HSE06 gives Co on Ga's site in beta-Ga2O3 (space group C2/m) (on the Ga site with 6 O neighbours at a mean 2.00 Å, net spin 1 μB at charge +1 and 0 μB at charge 0) (remark: the spin is unsure; the host also self-traps holes; such barriers missed their lab check, and real ones can be far lower) a classical capture barrier from the configuration-coordinate curves (hole capture at charge 0) of 0.03 eV and a Marcus capture barrier (hole capture at charge 0) of 0.02 eV.
DD-r2SCAN gives C incorporated on the Al sublattice in AlN (total magnetic moment 1 μB for q = -2 and 0 μB for q = -3, metastable configuration at q = -2) (remark: one charge is never the lowest (negative U); such barriers missed their lab check, and real ones can be far lower) a classical capture barrier from the configuration-coordinate curves (electron capture at charge -2) of 0.02 eV and a Marcus capture barrier (electron capture at charge -2) of 0.03 eV.
r2SCAN predicts that Re incorporated on the In sublattice in cubic In$_2$O$_3$ (In site, CN = 6 (O), d$_{avg}$ = 2.19 Å, M = 0 μB (q = +4), 1 μB (q = +3)) (remark: from an extrapolated curve; such barriers missed their lab check, and real ones can be far lower) has a classical capture barrier from the configuration-coordinate curves (electron capture at charge +4) of 0.24 eV.
HSE06 predicts that C incorporated on the O sublattice in polar orthorhombic HfO$_2$ (space group Pca2$_1$, #29) (O site, CN = 4 (Hf), d$_{avg}$ = 2.18 Å, M = 1 μB (q = +3), 0 μB (q = +2)) (remark: it has rearranged away from the named sites; such barriers missed their lab check, and real ones can be far lower) has a classical capture barrier from the configuration-coordinate curves (electron capture at charge +3) of 1.10 eV, a Marcus capture barrier (electron capture at charge +3) of 0.83 eV, a classical capture barrier from the configuration-coordinate curves (hole capture at charge +2) of 0.63 eV and a Marcus capture barrier (hole capture at charge +2) of 0.63 eV.
DD-r2SCAN gives Co incorporated on the Si sublattice in 3C-SiC (space group F$\bar{4}$3m, #216) (total magnetic moment 1 μB for q = 0 and 2 μB for q = -1, metastable configuration at q = -1) (remark: from an extrapolated curve; such barriers missed their lab check, and real ones can be far lower) a classical capture barrier from the configuration-coordinate curves (electron capture at charge 0) of 0.36 eV and a classical capture barrier from the configuration-coordinate curves (hole capture at charge -1) of 1.48 eV.